Calculated properties

We ran DFT (r2SCAN) on cubic LaY3Co (Pm-3m, No. 221) and found that its electron occupation of the 5d subshell per lanthanum atom is 2.4, its La 5d-band center vs. E_F (occupied states) is -1.00 eV, its electron occupation of the 4f subshell per lanthanum atom is 0.1, its La 4f-band center vs. E_F (occupied states) is -0.64 eV, its electron occupation of the 4d subshell per yttrium atom is 2.0 and its Y 4d-band center vs. E_F (occupied states) is -1.40 eV.
We ran hybrid DFT (HSE06) on tetragonal Cs2VBr2Cl4 (I4/mmm, No. 139) and found that its calculated E_g^dir is 2.08 eV.
When AmSb (Fm-3m) is calculated with r2SCAN+rVV10, the net magnetic moment μ is 0.0 μB/atom.
We ran DFT (r2SCAN) on L21 LaAg2In and found that its free-carrier plasma energy without interband screening is 4.21 eV, its lowest plasmon excitation energy is 11.38 eV, its LSPR quality factor −ε′/ε″ (λ = 633 nm) is 0.81, its fraction of incident sunlight absorbed by an opaque specimen is 41 %, its daylight transmission at 10 nm thickness is 40 % and its average interband dielectric loss factor ε″ over the 800–2500 nm band is 34.
When cubic InO(OH) (P2_13, No. 198) is calculated with DFT (r2SCAN), the m*_DOS (electrons) is 0.24 m0, the N_C (300 K) is 2.9e+18 cm^-3, the energy separation between the two lowest conduction bands is 4.96 eV, the effective hole mass is 2.5 m0, the valence-band density-of-states effective mass is 14 m0 and the VB effective density of states at room temperature is 1.4e+21 cm^-3.
When CoPdAu (P4/nmm) is calculated with DFT (r2SCAN), the ρλ along the worst axis is 13.2 ×10⁻¹⁶ Ω m² and the spin polarization of the current is 57 %.
We ran DFT (r2SCAN) on orthorhombic Ba2Zn2In (Cmmm, No. 65) and found that its principal EFG component V_zz at the Ba site is -2.92 ×10²¹ V/m², its η_Q(Ba) is 0.12, its magnitude of the Ba quadrupole coupling constant is 16.6 MHz, its highest Ba NQR frequency is 8.34 MHz, its principal EFG component V_zz at the Zn site is 5.16 ×10²¹ V/m² and its η_Q(Zn) is 0.69.
We ran r2SCAN+rVV10 on monoclinic CsZnCrSe3 (P2_1/m, No. 11) and found that its electron band mass is 0.83 m0.
We ran DFT (r2SCAN) on hexagonal Zr2NbZn6 (P6/mmm, No. 191) and found that its ω_p is 3.37 eV, its r.m.s. Fermi speed is 3.13 ×10⁵ m/s, its ρ_0λ product is 14.7 ×10⁻¹⁶ Ω m², its minimum unscreened plasma frequency is 2.91 eV, its maximum plasma energy ħω_p is 4.14 eV and its resistivity–mean free path product along the best axis is 9.89 ×10⁻¹⁶ Ω m².
We ran r2SCAN+rVV10 on monoclinic Ba4PbAt4 (C2/m, No. 12) and found that its avg. Bader charge (Ba) is 1.32 e, its avg. Bader charge (Pb) is -2.12 e and its avg. Bader charge (At) is -0.79 e.
We ran DFT (r2SCAN) on monoclinic Ba2SrMoO6 (C2/m, No. 12) and found that its effective mass of holes at 17° to the a-axis is 1.9 m0, its hole mass 17° off the ab-plane normal is 4.4 m0 and its effective hole mass parallel to b is 6.0 m0.
When triclinic Ag3(PO4)2 (P-1, No. 2) is calculated with DFT (r2SCAN), the avg. Bader charge (Ag) is 1.11 e, the avg. Bader charge (P) is 3.85 e and the avg. Bader charge (O) is -1.38 e.
When tetragonal Rb2SeCl4 (I4/mmm, No. 139) is calculated with r2SCAN+rVV10 shifted to the HSE06 gap, the direct optical absorption onset E_onset at 1 μm⁻¹ is 4.71 eV, the calculated onset energy in excess of the band gap E_g is 1.34 eV, the direct optical absorption onset E_onset at 10 μm⁻¹ is 4.75 eV, the α at 589 nm (direct transitions only) is 0.00 per μm and the theoretical maximum power conversion efficiency of a 0.5 μm thick solar cell from direct absorption is 0.6 %.
When monoclinic AlSbSe4 (C2/m, No. 12) is calculated with hybrid DFT (HSE06), the calculated band-gap energy (incl. SOC) is 0.00 eV.
When In2TiBr2Cl4 (C2/m) is calculated with r2SCAN+U+rVV10, the Bader volume averaged over In sites is 28.5 Å3, the Bader volume averaged over Ti sites is 8.4 Å3, the Bader volume averaged over Br sites is 32.3 Å3 and the Bader volume averaged over Cl sites is 27.9 Å3.
We ran DFT (r2SCAN) on TaZn3Ga3 (R-3m) and found that its CIE 1976 lightness is 73, its CIELAB a* is -2, its b* is -5 and its CIELAB chroma is 6.